At the HSE06 level, PtS2 (platinum sulfide) in #14 shows a calculated smallest valence-to-conduction band separation at the same k-point of 2.50 eV, a calculated energy gap including spin-orbit interaction of 2.37 eV and a calculated direct band gap with SOC of 2.45 eV. Experiment gives PtS2 (P-3m1) a band gap of 0.95 eV.